Calculated properties

Q: What does LDA give for Ir5Re (space group Cmmm, No. 65) (-1.5% biaxial strain in the (001) plane)?
A: The density of states N(E) averaged over approximately E_F ± 0.2 eV is 0.766 states/eV per atom, the energy difference ΔE with respect to the unstrained lattice is 13.73 meV/atom and the average in-plane stress (tensile positive) is -10.89 GPa.

Task: estimate the GFN1-xTB (tight binding) result for MoTiS3Se (space group P3m1, No. 156) (+0.75% uniaxial strain along [11-20]) (remark: doubtful: it relaxed to a cell whose proportions differ from the given one's by over 8%).
Answer: density of states N(E) averaged over approximately E_F ± 0.2 eV 0.689 states/eV per atom, energy difference ΔE with respect to the unstrained lattice 0.386 meV/atom and σ_uniaxial (tensile > 0) 0.868 GPa

Task: estimate the HSE06 result for Zr2As (space group I4/mmm, No. 139).
Answer: density of states N(E) averaged over approximately E_F ± 0.2 eV 0.487 states/eV per atom

Task: estimate the SOGGA11 result for InCu2 (space group Fd-3m, No. 227).
Answer: density of states N(E) averaged over approximately E_F ± 0.2 eV 0.264 states/eV per atom